At the HSE06 on r²SCAN geometries level, an O atom (bonded to 2 In and 2 Ga at 1.88 to 2.38 Å) in amorphous form of InGaZnO4 (quenched structure 6, no defects) (remark: such values missed their lab check; a learned potential made the glass) shows a ¹⁷O quadrupolar coupling constant C_Q of -3.45 MHz.